Relaxed structures from a DFT study of these cases:
- B on Si's site with added H near the interface of HfO2 on Si(001)
- B on Si's site near the interface of HfO2 on Si(001)

They can include metastable forms and reference structures, such as a clean host or a free molecule. Learned potentials proposed many of the starting structures, and made any amorphous part.

A periodic cell (BH4Hf39O90Si103, charge +1), relaxed in r2SCAN:
237
Lattice="10.8885 0 0 0 10.8885 0 -0.3885 -0.5417 31.6355" pbc="T T T"
O 1.312 9.344 0.159
O 1.177 4.141 0.274
Si 7.628 8.379 0.382
Si 0.149 10.481 0.397
Si 5.347 10.705 0.42
Si 2.398 3.073 0.535
Si 10.858 5.188 0.645
Si 7.43 3.177 0.729
Si 5.817 4.973 0.718
Si 2.378 8.215 0.681
Si 1.224 1.314 1.671
Si 9.312 9.479 1.687
Si 6.518 1.335 1.833
Si 9.288 4.025 1.915
Si 3.961 4.109 1.922
Si 6.68 6.793 1.892
Si 3.912 9.5 1.871
Si 1.125 6.745 1.964
Si 7.995 -0.021 3.101
Si 10.709 2.601 3.133
Si 2.534 0.015 3.169
Si 5.264 8.122 3.221
Si 10.611 8.151 3.192
Si 5.2 2.657 3.274
Si 2.569 5.441 3.266
Si 8.034 5.468 3.288
Si 9.335 1.303 4.529
Si 1.169 4.015 4.518
Si 1.138 9.522 4.511
Si 6.646 9.516 4.517
Si 3.854 1.318 4.619
Si 6.608 4.061 4.566
Si 3.892 6.805 4.616
Si 9.363 6.805 4.645
Si 5.269 -0.042 5.908
Si 10.676 -0.038 5.914
Si 2.5 2.697 5.943
Si 7.983 2.685 5.897
Si 5.246 5.413 5.945
Si 10.737 5.398 5.917
Si 2.498 8.168 5.913
Si 7.965 8.167 5.935
Si 1.136 1.332 7.277
Si 6.616 1.329 7.279
Si 3.872 4.058 7.306
Si 9.344 4.051 7.254
Si 1.178 6.773 7.296
Si 6.607 6.797 7.278
Si 3.888 9.504 7.263
Si 9.325 9.505 7.306
Si 2.523 -0.022 8.607
Si 5.241 2.681 8.646
Si 10.682 2.701 8.637
Si 7.984 5.423 8.599
Si 5.233 8.141 8.635
Si 7.96 -0.029 8.671
Si 2.531 5.427 8.685
Si 10.685 8.128 8.652
Si 3.857 1.314 10.002
Si 9.328 1.354 10.004
Si 1.152 4.041 10.021
Si 6.615 4.087 9.954
Si 3.906 6.798 10.032
Si 9.317 6.758 10.004
Si 1.181 9.507 9.973
Si 6.571 9.492 10.022
Si 10.725 -0.009 11.327
Si 7.957 2.741 11.328
Si 5.189 -0.043 11.393
Si 2.512 2.673 11.388
Si 5.274 5.409 11.363
Si 10.686 5.408 11.387
Si 7.915 8.085 11.364
Si 2.542 8.183 11.369
Si 6.527 1.43 12.636
Si 9.324 9.496 12.581
Si 3.912 4.036 12.698
Si 9.289 4.08 12.747
Si 1.194 6.792 12.683
Si 1.166 1.313 12.781
Si 6.582 6.733 12.807
Si 3.844 9.509 12.837
Si 7.939 0.033 13.814
Si 10.676 8.161 13.957
Si 5.23 2.722 14.15
Si 10.665 2.69 14.108
Si 2.611 5.418 14.066
Si 7.955 5.373 14.209
Si 5.165 8.055 14.179
Si 2.513 0.022 14.263
Si 6.62 9.594 15.152
Si 9.2 1.298 15.307
Si 1.104 4.187 15.311
Si 9.444 6.769 15.38
Si 1.109 9.408 15.445
Si 3.875 1.463 15.636
Si 6.582 4.012 15.613
Si 3.876 6.649 15.679
Si 8.082 8.355 16.469
Si 10.322 10.596 16.56
Si 0.326 5.87 16.748
Si 1.972 7.611 16.689
Si 5.51 0.025 16.763
Si 7.674 2.294 16.801
Si 5.114 5.097 17.147
O 9.161 9.489 17.196
O 6.614 1.119 17.333
B 3.315 2.719 17.271
O 6.958 7.633 17.34
O 4.082 3.826 17.653
O 4.964 9.914 17.941
O 10.597 0.425 18.011
H 8.377 2.841 17.985
H 2.143 8.029 18.097
O 2.475 2.257 18.217
O -0.036 5.401 18.232
O 5.704 5.704 18.542
Hf 5.98 7.986 19.079
Hf 9.249 10.232 19.316
Hf 1.043 1.413 19.435
O 7.738 8.972 19.401
O 1.696 10.305 19.521
O 3.919 7.884 19.575
Hf 3.692 10.003 19.713
O 10.616 2.842 19.758
O 8.592 6.134 19.847
O 8.113 0.898 19.88
O 4.372 1.055 19.947
Hf 10.13 4.85 20.002
O 6.021 3.002 20.057
Hf 3.991 3.168 20.255
O 10.136 8.743 20.303
O 2.52 4.556 20.489
Hf 6.861 4.932 20.474
O 5.517 9.699 20.605
O 8.543 3.761 20.688
O 10.532 0.388 20.758
Hf 6.283 0.867 20.792
O 6.541 7.105 20.753
O 2.121 1.975 21.051
O 4.848 5.05 21.083
Hf 3.352 6.611 21.15
Hf 8.411 7.848 21.177
Hf 9.243 1.99 21.397
Hf 0.88 9.586 21.479
O 0.388 5.285 21.55
O 1.547 7.652 21.578
O 2.968 10.067 21.632
O 7.647 9.906 21.877
O 7.341 1.921 22.2
O 4.078 2.871 22.274
Hf 1.692 3.813 22.296
O 4.445 7.669 22.328
O 9.17 6.349 22.409
O 6.937 4.929 22.514
O 5.262 0.447 22.646
O -0.19 2.828 22.552
Hf 3.217 0.856 22.76
O 10.211 8.743 22.846
Hf 5.722 9.109 22.77
O 3.059 5.44 22.942
Hf 0.191 6.773 23.008
Hf 5.045 4.535 23.249
O 7.449 7.969 23.236
O 1.106 -0.233 23.255
O 9.273 0.763 23.379
O 2.064 2.262 23.684
Hf 8.648 9.763 23.721
Hf 7.872 6.015 24.025
Hf 0.237 1.486 24.098
Hf 6.8 1.492 24.112
O 0.889 5.046 24.066
O 1.662 7.736 24.347
O 6.015 3.255 24.431
O 6.71 10.356 24.434
O 3.325 -0.256 24.498
O 5.762 6.004 24.517
O 9.96 6.665 24.838
O 4.997 8.597 24.757
Hf 2.641 6.001 24.964
O 3.693 4.25 25.099
O 8.574 4.429 25.219
Hf 1.679 9.578 25.282
O 0.28 2.869 25.547
O 5.146 1.334 25.592
O 8.9 9.625 25.706
O 0.751 0.406 25.798
O 8.029 1.52 25.758
Hf 10.544 4.811 25.776
O 7.681 7.059 25.84
Hf 4.801 10.275 25.91
Hf 5.705 7.261 26.106
Hf 4.411 2.999 26.414
O 3.688 6.846 26.493
O 1.437 5.673 26.558
Hf 9.438 7.778 26.579
O 0.378 8.712 26.74
O 3.073 9.495 26.796
Hf 7.823 3.295 26.85
O 5.964 4.197 26.904
O 6.253 9.202 27.054
Hf 8.038 -0.133 27.314
O 2.537 2.701 27.346
Hf 0.506 1.834 27.369
O 9.8 3.389 27.361
O 9.917 5.998 27.514
O 4.518 0.327 27.944
O 9.844 0.505 27.867
O 7.112 1.698 28.006
Hf 2.369 6.686 28.133
O 6.151 6.736 28.114
O 8.923 8.907 28.217
O 1.456 0.231 28.558
O 7.851 4.322 28.746
O 3.706 5.296 28.677
Hf -0.048 9.731 28.701
O 4.76 2.955 28.774
Hf 3.143 9.943 28.826
Hf 5.886 4.895 28.888
Hf 10.12 4.634 29.024
O 1.66 8.478 29.016
O 0.559 2.987 29.094
O 6.957 -0.442 29.197
Hf 2.535 3.631 29.158
O 1.23 5.381 29.19
O 4.386 8.429 29.229
Hf 6.372 8.483 29.181
Hf 5.663 1.169 29.28
O 7.488 7.355 30.494
O 10.209 10.257 30.517
O 4.421 -0.042 30.635
O 2.787 2.437 30.746
O 5.362 4.871 30.8
H 7.253 2.297 30.883
O 9.773 5.13 30.912
H 2.646 6.993 31.166
O 6.077 9.015 31.578

A periodic cell (BH4Hf39O90Si103, charge +1), relaxed in r2SCAN:
237
Lattice="10.8885 0 0 0 10.8885 0 -0.3885 -0.5417 31.6355" pbc="T T T"
O 1.329 9.373 0.152
O 1.193 4.17 0.257
Si 7.643 8.393 0.396
Si 0.152 10.496 0.401
Si 5.357 10.712 0.422
Si 2.398 3.089 0.544
Si 10.863 5.205 0.636
Si 7.434 3.194 0.729
Si 5.819 4.988 0.725
Si 2.384 8.236 0.683
Si 1.223 1.335 1.673
Si 9.32 9.501 1.7
Si 6.522 1.353 1.834
Si 9.295 4.046 1.911
Si 3.963 4.129 1.927
Si 6.684 6.813 1.895
Si 3.919 9.518 1.873
Si 1.124 6.768 1.959
Si 8.004 0.008 3.107
Si 10.715 2.629 3.136
Si 2.544 0.041 3.166
Si 5.274 8.15 3.224
Si 10.621 8.176 3.2
Si 5.208 2.682 3.278
Si 2.575 5.471 3.266
Si 8.046 5.492 3.286
Si 9.343 1.337 4.535
Si 1.176 4.046 4.52
Si 6.653 9.546 4.522
Si 1.149 9.553 4.514
Si 3.86 1.345 4.622
Si 6.62 4.093 4.566
Si 3.9 6.838 4.616
Si 9.37 6.832 4.649
Si 5.279 -0.009 5.913
Si 10.69 -0.001 5.914
Si 2.508 2.729 5.942
Si 7.996 2.724 5.902
Si 10.748 5.432 5.921
Si 5.262 5.455 5.942
Si 2.511 8.206 5.915
Si 7.975 8.2 5.937
Si 1.145 1.371 7.286
Si 6.626 1.371 7.279
Si 3.885 4.096 7.29
Si 9.357 4.091 7.263
Si 1.191 6.813 7.295
Si 6.62 6.838 7.29
Si 3.897 9.541 7.272
Si 9.337 9.544 7.299
Si 2.539 0.024 8.616
Si 5.255 2.735 8.635
Si 10.695 2.744 8.649
Si 8.003 5.469 8.61
Si 5.244 8.185 8.648
Si 10.698 8.176 8.642
Si 7.979 0.017 8.661
Si 2.551 5.463 8.669
Si 3.872 1.383 9.997
Si 9.334 1.396 10.012
Si 1.179 4.091 10.02
Si 6.63 4.127 9.958
Si 3.919 6.82 10.031
Si 9.345 6.811 10.008
Si 1.189 9.55 9.974
Si 6.587 9.557 10.021
Si 10.744 0.048 11.329
Si 7.959 2.784 11.335
Si 7.936 8.149 11.346
Si 2.543 8.205 11.346
Si 5.22 0.055 11.38
Si 2.534 2.73 11.398
Si 5.292 5.442 11.372
Si 10.727 5.467 11.375
Si 9.332 9.562 12.578
Si 6.536 1.509 12.703
Si 3.937 4.078 12.738
Si 9.338 4.109 12.708
Si 1.238 6.822 12.717
Si 3.853 9.574 12.742
Si 1.179 1.377 12.79
Si 6.607 6.793 12.783
Si 7.969 0.101 13.835
Si 10.685 8.216 13.927
Si 10.689 2.786 14.102
Si 8.011 5.418 14.135
Si 2.665 5.472 14.094
Si 5.186 8.18 14.077
Si 2.542 0.03 14.191
Si 5.214 2.792 14.256
Si 6.626 9.661 15.165
Si 9.215 1.39 15.317
Si 1.166 4.224 15.402
Si 9.452 6.828 15.355
Si 1.12 9.462 15.4
Si 6.67 4.15 15.649
Si 3.946 6.84 15.615
Si 3.908 1.322 15.666
Si 8.059 8.354 16.359
Si 10.315 -0.262 16.514
O 1.915 3.325 16.574
Si 0.289 5.964 16.704
Si 1.983 7.685 16.666
Si 5.537 0.026 16.799
Si 7.681 2.357 16.844
B 2.741 2.359 17.023
Si 5.828 6.009 16.957
O 9.142 9.488 17.145
O 6.86 7.425 17.165
O 6.622 1.167 17.331
O 10.623 0.398 17.998
H 8.409 2.854 18.034
O 5.041 9.907 18.029
H 2.17 8.134 18.063
O -0.042 5.446 18.201
O 2.705 2.073 18.363
O 5.677 5.9 18.588
Hf 5.933 8 19.176
Hf 9.27 10.205 19.25
O 7.714 8.944 19.295
Hf 1.054 1.385 19.468
O 1.685 10.266 19.536
O 3.87 7.877 19.628
O 5.963 3.263 19.712
Hf 3.664 9.995 19.732
O 10.64 2.837 19.761
O 8.572 6.148 19.82
O 8.126 0.85 19.862
Hf 10.121 4.842 19.945
O 4.523 0.966 20.122
O 10.129 8.719 20.245
Hf 4.087 3.087 20.301
O 2.559 4.443 20.477
Hf 6.839 4.948 20.468
O 10.521 0.364 20.746
O 8.528 3.753 20.659
O 5.462 9.528 20.678
O 6.544 7.136 20.84
Hf 6.387 0.518 20.883
O 2.138 1.883 21.084
O 4.85 5.038 21.154
Hf 3.313 6.529 21.156
Hf 8.46 7.814 21.178
Hf 9.213 1.983 21.368
O 0.394 5.244 21.5
Hf 0.858 9.543 21.479
O 1.518 7.607 21.58
O 2.942 10.022 21.648
O 7.62 9.859 21.844
O 7.28 1.856 22.144
O 4.196 2.764 22.301
Hf 1.661 3.746 22.262
O 9.159 6.289 22.383
O 4.368 7.57 22.388
O -0.212 2.778 22.544
O 6.944 4.874 22.526
O 5.285 0.278 22.723
Hf 3.255 0.797 22.768
O 10.147 8.674 22.77
Hf 5.692 8.943 22.838
O 3.025 5.337 22.939
Hf 0.179 6.715 22.999
O 1.047 -0.326 23.279
Hf 5.06 4.478 23.28
O 7.475 7.937 23.266
O 9.23 0.736 23.359
O 2.062 2.201 23.659
Hf 8.637 9.727 23.745
O 0.859 4.989 24.044
Hf 7.869 5.968 24.027
Hf 0.229 1.427 24.086
Hf 6.792 1.44 24.101
O 1.639 7.677 24.343
O 3.296 -0.312 24.511
O 6.1 3.231 24.46
O 5.76 5.981 24.518
O 6.758 10.3 24.491
O 9.946 6.625 24.824
O 4.988 8.556 24.782
Hf 2.629 5.938 24.953
O 3.71 4.194 25.108
O 8.575 4.392 25.203
Hf 1.662 9.521 25.296
O 0.277 2.814 25.533
O 5.116 1.305 25.553
O 8.035 1.476 25.741
O 8.969 9.582 25.696
O 0.735 0.354 25.798
Hf 10.536 4.753 25.766
O 7.675 7.014 25.854
Hf 4.785 10.248 25.924
Hf 5.702 7.213 26.141
Hf 4.395 2.947 26.451
O 1.427 5.611 26.538
O 3.671 6.799 26.478
Hf 9.441 7.724 26.586
Hf 7.794 3.263 26.817
O 0.395 8.632 26.764
O 3.071 9.454 26.808
O 5.937 4.18 26.905
O 6.25 9.168 27.053
Hf 8.03 -0.164 27.288
O 9.775 3.337 27.34
Hf 0.488 1.789 27.367
O 2.519 2.667 27.355
O 9.908 5.943 27.5
O 4.505 0.313 27.933
O 9.829 0.461 27.865
O 7.08 1.666 27.962
Hf 2.336 6.65 28.118
O 6.145 6.711 28.136
O 8.91 8.866 28.208
O 1.441 0.193 28.554
O 7.836 4.284 28.728
O 3.68 5.272 28.676
Hf -0.058 9.694 28.717
O 4.749 2.93 28.774
Hf 3.141 9.912 28.839
Hf 5.87 4.865 28.893
Hf 10.084 4.585 29.017
O 1.665 8.446 29.028
O 0.53 2.949 29.089
O 6.965 -0.453 29.181
Hf 2.502 3.61 29.165
O 1.2 5.349 29.17
O 4.409 8.431 29.242
Hf 6.393 8.469 29.198
Hf 5.659 1.145 29.278
O 7.513 7.361 30.51
O 10.197 10.245 30.516
O 4.426 -0.046 30.628
O 2.779 2.429 30.749
O 5.362 4.872 30.8
H 7.239 2.313 30.877
O 9.767 5.121 30.895
H 2.651 7.01 31.169
O 6.093 9.027 31.571

A periodic cell (BH4Hf39O90Si103, charge -1), relaxed in r2SCAN:
237
Lattice="10.8885 0 0 0 10.8885 0 -0.3885 -0.5417 31.6355" pbc="T T T"
O 1.348 9.343 0.16
O 1.197 4.14 0.282
Si 7.647 8.386 0.383
Si 0.174 10.47 0.393
Si 5.384 10.726 0.441
Si 2.414 3.068 0.542
Si 10.874 5.184 0.649
Si 7.461 3.173 0.747
Si 5.843 4.968 0.719
Si 2.411 8.216 0.696
Si 1.244 1.306 1.681
Si 9.341 9.471 1.698
Si 6.554 1.337 1.868
Si 9.315 4.025 1.938
Si 3.988 4.099 1.928
Si 6.706 6.792 1.897
Si 3.945 9.505 1.885
Si 1.151 6.741 1.971
Si 8.031 -0.028 3.127
Si 2.561 0.011 3.187
Si 10.738 2.597 3.158
Si 5.294 8.12 3.238
Si 10.641 8.145 3.211
Si 5.227 2.657 3.299
Si 2.597 5.434 3.279
Si 8.058 5.469 3.307
Si 1.205 4.008 4.549
Si 1.168 9.516 4.536
Si 6.679 9.507 4.546
Si 3.884 1.312 4.646
Si 9.369 1.296 4.56
Si 6.637 4.059 4.593
Si 3.922 6.797 4.635
Si 9.393 6.799 4.67
Si 5.301 -0.05 5.939
Si 10.711 -0.046 5.947
Si 8.014 2.68 5.926
Si 10.768 5.391 5.948
Si 2.529 8.159 5.939
Si 2.536 2.688 5.982
Si 5.276 5.409 5.975
Si 7.998 8.16 5.97
Si 1.171 1.32 7.319
Si 6.651 1.321 7.315
Si 3.913 4.048 7.348
Si 9.378 4.041 7.291
Si 1.213 6.765 7.333
Si 6.641 6.785 7.316
Si 3.919 9.492 7.297
Si 9.363 9.496 7.346
Si 8.02 5.414 8.642
Si 2.559 -0.037 8.651
Si 8 -0.034 8.71
Si 5.289 2.675 8.694
Si 10.717 2.691 8.68
Si 2.564 5.414 8.724
Si 5.261 8.125 8.672
Si 10.722 8.12 8.696
Si 3.892 1.309 10.043
Si 6.675 4.069 10.019
Si 1.224 9.489 10.032
Si 9.37 1.344 10.058
Si 1.185 4.032 10.071
Si 9.361 6.74 10.052
Si 3.942 6.775 10.081
Si 6.604 9.48 10.051
Si 5.227 -0.053 11.419
Si -0.113 -0.009 11.382
Si 2.549 2.663 11.434
Si 8.028 2.738 11.408
Si 5.308 5.382 11.414
Si 10.722 5.394 11.444
Si 2.571 8.146 11.428
Si 7.949 8.074 11.388
Si 9.36 9.483 12.608
Si 6.564 1.417 12.673
Si 3.94 4.02 12.769
Si 1.249 6.739 12.77
Si 6.629 6.714 12.84
Si 1.209 1.318 12.856
Si 9.394 4.039 12.864
Si 3.883 9.494 12.862
Si 7.987 0.03 13.829
Si 10.696 8.136 13.979
Si 5.233 2.659 14.195
Si 2.622 5.355 14.158
Si 7.993 5.353 14.246
Si 5.222 8.058 14.185
Si 2.583 0.019 14.292
Si -0.053 2.747 14.265
Si 6.674 9.589 15.18
Si 9.254 1.316 15.3
Si 9.493 6.739 15.432
Si 1.134 9.413 15.442
Si 6.572 3.993 15.633
Si 1.487 3.97 15.703
Si 3.91 6.677 15.669
Si 3.881 1.443 15.756
Si 8.123 8.321 16.441
Si 10.327 10.587 16.549
Si 0.381 5.802 16.711
Si 1.977 7.599 16.669
Si 5.524 0.016 16.754
Si 7.693 2.274 16.794
B 2.966 2.955 17.07
Si 5.069 5.102 17.139
O 9.185 9.472 17.206
O 6.994 7.614 17.336
O 6.664 1.081 17.352
O 3.985 3.911 17.662
O 10.574 0.434 18.007
H 8.402 2.827 17.974
O 5.013 9.878 17.965
H 2.144 8.031 18.075
O 2.367 2.365 18.236
O -0.026 5.444 18.239
O 5.704 5.714 18.53
Hf 5.966 8.01 19.005
Hf 9.217 10.243 19.293
Hf 1.015 1.433 19.376
O 7.702 8.994 19.394
O 1.671 10.318 19.507
O 3.902 7.9 19.564
Hf 3.67 10.01 19.676
O 10.573 2.852 19.762
O 8.558 6.161 19.834
O 8.069 0.907 19.87
O 4.301 1.077 19.899
O 5.945 3.018 20.008
Hf 10.102 4.871 19.956
Hf 3.892 3.19 20.056
O 10.103 8.752 20.288
O 2.462 4.583 20.45
Hf 6.806 4.969 20.403
O 8.483 3.779 20.612
O 5.477 9.759 20.617
Hf 6.222 0.955 20.738
O 6.499 7.145 20.727
O 10.483 0.391 20.753
O 2.069 1.988 21.022
O 4.797 5.082 21.018
Hf 3.329 6.632 21.109
Hf 8.37 7.855 21.15
Hf 9.213 2.022 21.34
Hf 0.846 9.606 21.444
O 0.342 5.287 21.533
O 1.509 7.666 21.558
O 2.934 10.096 21.611
O 7.63 9.889 21.874
O 7.315 1.963 22.157
O 4.011 2.91 22.176
Hf 1.672 3.813 22.241
O 4.405 7.691 22.31
O 9.131 6.355 22.401
O -0.227 2.832 22.537
O 6.884 4.955 22.462
O 5.246 0.513 22.62
Hf 3.206 0.908 22.689
Hf 5.695 9.128 22.715
O 10.176 8.744 22.837
O 3.026 5.449 22.91
Hf 0.157 6.777 22.976
Hf 4.998 4.524 23.167
O 7.4 7.964 23.236
O 1.052 -0.249 23.254
O 9.207 0.781 23.394
O 2.035 2.264 23.654
Hf 8.617 9.761 23.695
O 0.86 5.053 24.046
Hf 7.817 6.012 23.99
Hf 0.204 1.49 24.062
Hf 6.791 1.501 24.061
O 1.637 7.737 24.33
O 5.972 3.249 24.361
O 6.656 10.368 24.407
O 3.307 -0.234 24.457
O 5.709 5.99 24.492
O 4.963 8.591 24.735
O 9.93 6.664 24.824
Hf 2.614 5.994 24.923
O 3.65 4.236 25.067
O 8.537 4.422 25.195
Hf 1.661 9.597 25.22
O 0.244 2.867 25.523
O 5.136 1.349 25.585
Hf 10.509 4.812 25.744
O 8.843 9.619 25.692
O 0.731 0.414 25.779
O 7.986 1.52 25.757
O 7.643 7.037 25.83
Hf 4.793 10.283 25.856
Hf 5.666 7.256 26.072
Hf 4.375 3.001 26.384
O 1.406 5.655 26.529
O 3.655 6.827 26.479
Hf 9.404 7.778 26.547
O 0.341 8.725 26.706
Hf 7.795 3.292 26.833
O 3.059 9.494 26.753
O 5.933 4.188 26.881
O 6.229 9.207 27.033
Hf 8.005 -0.126 27.295
Hf 0.477 1.832 27.34
O 2.505 2.696 27.332
O 9.771 3.386 27.344
O 9.893 5.999 27.499
O 4.497 0.331 27.926
O 9.821 0.496 27.85
O 7.106 1.711 28.018
Hf 2.319 6.656 28.094
O 6.105 6.737 28.102
O 8.895 8.897 28.204
O 1.436 0.22 28.536
O 7.823 4.336 28.73
O 3.668 5.291 28.679
Hf -0.07 9.72 28.666
O 4.729 2.956 28.762
Hf 3.123 9.926 28.757
Hf 5.85 4.891 28.869
Hf 10.083 4.627 29.007
O 1.646 8.454 28.97
O 0.526 2.973 29.082
Hf 2.502 3.616 29.149
O 6.943 -0.438 29.176
O 1.194 5.362 29.173
Hf 6.38 8.484 29.16
Hf 5.634 1.168 29.267
O 4.404 8.483 29.261
O 7.493 7.365 30.49
O 10.226 10.223 30.509
O 4.471 0.009 30.674
O 2.776 2.431 30.739
O 5.38 4.857 30.796
H 7.288 2.284 30.906
O 9.777 5.104 30.912
H 2.675 6.994 31.177
O 6.109 9.033 31.599

A periodic cell (BH4Hf39O90Si103, net moment 1 μB), relaxed in r2SCAN:
237
Lattice="10.8885 0 0 0 10.8885 0 -0.3885 -0.5417 31.6355" pbc="T T T"
O 1.334 9.34 0.161
O 1.192 4.138 0.278
Si 7.64 8.38 0.38
Si 0.165 10.472 0.396
Si 5.366 10.712 0.428
Si 2.41 3.067 0.538
Si 10.87 5.181 0.649
Si 7.451 3.171 0.738
Si 5.835 4.967 0.718
Si 2.398 8.212 0.689
Si 1.24 1.306 1.677
Si 9.33 9.471 1.692
Si 6.54 1.331 1.849
Si 9.307 4.02 1.929
Si 3.98 4.099 1.925
Si 6.698 6.789 1.894
Si 3.933 9.497 1.879
Si 1.143 6.738 1.969
Si 8.017 -0.029 3.114
Si 10.73 2.594 3.148
Si 2.553 0.008 3.179
Si 5.285 8.117 3.231
Si 10.63 8.143 3.202
Si 5.219 2.652 3.287
Si 2.589 5.432 3.274
Si 8.052 5.464 3.299
Si 9.358 1.294 4.546
Si 1.195 4.006 4.537
Si 1.158 9.513 4.525
Si 6.668 9.506 4.534
Si 3.876 1.309 4.634
Si 6.629 4.055 4.58
Si 3.914 6.795 4.627
Si 9.385 6.796 4.659
Si 5.292 -0.051 5.927
Si 10.7 -0.048 5.933
Si 8.006 2.678 5.914
Si 10.759 5.389 5.936
Si 2.519 8.158 5.928
Si 2.527 2.685 5.967
Si 5.268 5.406 5.962
Si 7.989 8.158 5.956
Si 1.161 1.319 7.302
Si 6.641 1.32 7.3
Si 3.903 4.046 7.331
Si 9.369 4.04 7.276
Si 1.203 6.763 7.317
Si 6.633 6.784 7.3
Si 3.909 9.492 7.282
Si 9.352 9.494 7.33
Si 2.548 -0.038 8.635
Si 8.013 5.414 8.626
Si 7.988 -0.035 8.693
Si 5.279 2.675 8.678
Si 10.707 2.689 8.664
Si 2.554 5.412 8.707
Si 5.253 8.126 8.655
Si 10.712 8.117 8.679
Si 3.882 1.308 10.023
Si 9.357 1.342 10.037
Si 6.664 4.071 9.998
Si 9.351 6.741 10.036
Si 1.211 9.488 10.011
Si 6.597 9.479 10.035
Si 1.175 4.031 10.052
Si 3.932 6.775 10.057
Si 5.217 -0.053 11.403
Si -0.132 -0.017 11.361
Si 2.539 2.661 11.416
Si 8.017 2.739 11.386
Si 5.303 5.39 11.392
Si 10.713 5.392 11.428
Si 2.56 8.143 11.404
Si 7.941 8.075 11.379
Si 9.352 9.478 12.602
Si 6.561 1.413 12.651
Si 3.938 4.024 12.735
Si 1.238 6.742 12.748
Si 1.192 1.309 12.823
Si 9.377 4.043 12.84
Si 6.622 6.716 12.825
Si 3.876 9.487 12.835
Si 7.979 0.032 13.831
Si 10.692 8.131 13.978
Si 2.629 5.363 14.134
Si -0.082 2.726 14.233
Si 5.237 2.678 14.172
Si 7.981 5.353 14.238
Si 5.208 8.06 14.176
Si 2.555 0 14.261
Si 6.653 9.596 15.167
Si 9.242 1.313 15.309
Si 9.477 6.736 15.42
Si 1.124 9.406 15.446
Si 1.45 3.973 15.623
Si 6.567 3.999 15.629
Si 3.868 1.434 15.671
Si 3.905 6.68 15.661
Si 8.107 8.33 16.462
Si 10.323 10.589 16.558
Si 0.38 5.806 16.725
Si 1.982 7.6 16.674
Si 5.511 0.026 16.769
Si 7.685 2.286 16.799
B 2.972 2.987 17.119
Si 5.07 5.117 17.132
O 9.174 9.474 17.205
O 6.639 1.1 17.341
O 6.973 7.617 17.337
O 3.967 3.919 17.621
O 10.577 0.428 18.014
H 8.387 2.834 17.985
O 4.992 9.891 17.955
H 2.153 8.024 18.082
O 2.356 2.361 18.2
O -0.015 5.421 18.238
O 5.688 5.709 18.532
Hf 5.964 8.003 19.035
Hf 9.224 10.242 19.308
Hf 1.02 1.432 19.399
O 7.71 8.985 19.393
O 1.677 10.322 19.512
O 3.905 7.899 19.57
Hf 3.672 10.012 19.694
O 10.579 2.848 19.765
O 8.568 6.151 19.835
O 8.078 0.907 19.873
O 4.321 1.075 19.901
O 5.97 3.014 20.024
Hf 10.109 4.865 19.974
Hf 3.929 3.189 20.156
O 10.11 8.751 20.3
Hf 6.824 4.956 20.431
O 2.48 4.581 20.467
O 8.501 3.776 20.645
O 5.49 9.741 20.611
O 6.51 7.128 20.734
O 10.496 0.393 20.756
Hf 6.238 0.925 20.757
O 2.088 1.992 21.029
O 4.813 5.068 21.046
Hf 3.333 6.629 21.128
Hf 8.379 7.856 21.161
Hf 9.219 2.012 21.366
O 0.353 5.291 21.541
Hf 0.855 9.604 21.461
O 1.522 7.665 21.567
O 2.945 10.088 21.618
O 7.638 9.895 21.872
O 7.317 1.948 22.173
O 4.037 2.895 22.215
Hf 1.672 3.821 22.267
O 4.42 7.686 22.318
O 9.144 6.361 22.404
O -0.219 2.836 22.544
O 6.902 4.95 22.482
O 5.245 0.488 22.628
Hf 3.201 0.886 22.726
Hf 5.703 9.128 22.739
O 10.194 8.753 22.849
O 3.036 5.449 22.924
Hf 0.168 6.782 22.991
O 1.077 -0.229 23.249
Hf 5.015 4.535 23.204
O 7.416 7.97 23.235
O 9.229 0.779 23.388
O 2.042 2.272 23.666
Hf 8.627 9.765 23.707
Hf 7.838 6.017 24.006
Hf 0.212 1.495 24.078
Hf 6.793 1.5 24.084
O 0.868 5.055 24.054
O 1.645 7.742 24.338
O 5.983 3.254 24.388
O 6.676 10.367 24.413
O 3.311 -0.237 24.478
O 5.73 6 24.503
O 4.974 8.599 24.745
O 9.939 6.669 24.83
Hf 2.623 6.002 24.942
O 3.666 4.248 25.081
O 8.551 4.428 25.206
Hf 1.666 9.592 25.253
O 0.258 2.873 25.534
O 5.141 1.345 25.591
O 8.863 9.626 25.699
O 0.734 0.414 25.785
O 8.002 1.524 25.758
Hf 10.522 4.816 25.759
O 7.657 7.051 25.833
Hf 4.792 10.283 25.884
Hf 5.681 7.263 26.087
Hf 4.389 3.004 26.396
O 1.417 5.669 26.543
O 3.668 6.839 26.486
Hf 9.416 7.782 26.563
O 0.354 8.724 26.722
Hf 7.807 3.296 26.843
O 3.062 9.5 26.775
O 5.946 4.194 26.89
O 6.237 9.208 27.042
Hf 8.018 -0.127 27.306
O 2.518 2.702 27.338
Hf 0.489 1.836 27.354
O 9.784 3.391 27.353
O 9.9 6.002 27.506
O 4.504 0.33 27.936
O 9.83 0.504 27.859
O 7.107 1.708 28.016
Hf 2.342 6.673 28.114
O 6.126 6.739 28.105
O 8.904 8.906 28.211
O 1.443 0.228 28.545
O 7.834 4.332 28.738
O 3.685 5.295 28.678
Hf -0.061 9.729 28.683
O 4.742 2.958 28.765
Hf 3.132 9.937 28.796
Hf 5.865 4.895 28.877
Hf 10.099 4.634 29.016
O 1.651 8.469 28.992
O 0.54 2.982 29.088
O 6.946 -0.438 29.187
Hf 2.516 3.625 29.153
O 1.209 5.374 29.181
O 4.392 8.454 29.242
Hf 6.374 8.484 29.17
Hf 5.645 1.171 29.274
O 7.49 7.358 30.489
O 10.22 10.238 30.515
O 4.441 -0.022 30.652
O 2.783 2.432 30.74
O 5.373 4.862 30.798
H 7.277 2.288 30.895
O 9.777 5.113 30.914
H 2.662 6.991 31.169
O 6.094 9.021 31.585
